Simulation summary

r2SCAN+rVV10 predicts that the reaction SiCl3CH3(g) → SiCl2CH3* + Cl* (dissociative adsorption; SiCl2CH3 goes to the C atom and Cl to the Si atom) at two bonded surface atoms (bare Si and bare C) on 4H-SiC(11-20) with all other surface sites terminated by H (1.07 nm² cell) has a Si–C interatomic distance for the new bond in the product structure of 1.98 Å and a Cl–Si interatomic distance for the new bond in the product structure of 2.08 Å.